Compound & Case & Theory & Remark & Mean phonon scattering rate at 0.5 THz due solely to defect-induced IFC changes [ns⁻¹] & Mean phonon scattering rate at 1 THz due solely to defect-induced IFC changes [ns⁻¹] & Mean phonon scattering rate at 1.5 THz due solely to defect-induced IFC changes [ns⁻¹] & Mean phonon scattering rate at 2 THz due solely to defect-induced IFC changes [ns⁻¹] & Mean phonon scattering rate at 3 THz due solely to defect-induced IFC changes [ns⁻¹] \\
\hline
InP & B-on-P substitution (BP), q = -2, defect density 1×10²⁰ cm⁻³, without phonon-carrier scattering & PBEsol (partly with r2SCAN force constants) + T-matrix and Boltzmann transport & the same calculation in r2SCAN missed its lab check on dopants that give free carriers; the defect's scattering is probably a little low & 0.0079 & 0.28 & 12 & 51 & 5.5 \\